{"formula": "hydroxylated m-ZrO2(-111) surface (4.5 bridging OH/nm²)", "case": "reaction O-H* + MoO2Cl2 → O-MoO2Cl* + HCl, simulation cell cross-section 1.33 nm²", "xc": "optB88-vdW//r2SCAN+rVV10", "remark": "r2SCAN+rVV10 missed its lab check on barriers; a higher saddle may lie on the way; the saddle covers only part of the step", "saddle-point energy relative to the isolated reactants [eV]": -1.86}
{"formula": "gas-phase dissociative electron attachment e⁻ + c-C4H6F2 → C4H6F (SMILES F[C]1CCC1) + F⁻", "case": "parent molecule: 1,1-difluorocyclobutane", "xc": "r2SCAN-D4//ωB97X-D3(BJ)", "remark": "not checked against measurements", "thermodynamic threshold (T = 0 K) [eV]": 1.78}